Calculations on thermal ALD of Rh on Rh(111) from Rh(acac)(CO)2, then CH3CH2OH (doses: 10 Pa for 2 s then 100 Pa for 10 s, with 5 s purges, acac: acetylacetonate) with a mean-field microkinetic model on rev-vdW-DF2 (worse than guessing on published processes) (remark: this model missed its lab check; the model has no sink for the precursor's carbon, so any that stays limits growth; saturation is unsure, as dense layers rebuild the surface; no growth of Rh, with solid C favoured; that may be false, as this functional puts deposition too far uphill) yield a net areal density of Rh atoms added per cycle at 200 °C of 0.034 atoms/nm².

With a mean-field microkinetic model on r2SCAN+rVV10//rev-vdW-DF2 (worse than guessing on published processes), we obtain for thermally driven atomic layer deposition of RhSi on RhSi(011) (MnP prototype, b < a < c, Si termination) with a three-pulse RhCl3–SiHCl3–H2 cycle (doses: 10 Pa for 2 s then 100 Pa for 10 s then 100 Pa for 10 s, with 5 s purges) (remark: this model missed its lab check; growth from the precursor alone may be false; saturation is unsure, as dense layers rebuild the surface; self-limited growth, off the film's composition) a net areal density of Rh atoms added per cycle at 200 °C of 1.7 atoms/nm² and a net areal density of Si atoms added per cycle at 200 °C of 0.00 atoms/nm².